DFT results

Q: What does r2SCAN give for Ir12CoRu2 [I4/m, no. 87]?
A: The density of states within about 0.4 eV of the Fermi level is 0.902 states/eV per atom, the spin polarisation near the Fermi level is -1.98 %, the largest spin moment on one atom is 1.963 μB and the energy of mixing from Ir4Co and Ir4Ru in the I4/m structure is 5.645 meV/atom.